orthorhombic Li5CoN3 (#20) / DFT-r2SCAN / calculated least direct gap 0.73 eV
cubic La4Pt6O19 (#201), neutral oxygen vacancy / DFT-r2SCAN / change of the net moment by a vacancy -0.12 μB